Simulation summary

formula, space group, theory, formation energy [eV/atom]
Al14 Ge1 Ta2 Zn3, "R-3m, No. 166", r2SCAN meta-GGA, -0.01